- arsenic-doped 2H-MoTe$_{2}$ (P63/mmc) at a doping level of 4.1×10²⁰ atoms/cm³ (1.56% Te-site substitution), bulk layered material, ordered neutral dopants, lattice constants fixed at pristine r2SCAN+rVV10 values, SOC neglected: LAK on r2SCAN+rVV10 geometries (remark: not checked against measurements) Fermi level below the valence band edge (undoped host with as many holes in rigid bands) 0.104 eV, density of states at the Fermi level (undoped host with as many holes in rigid bands) 7.1e+21 per eV per cm³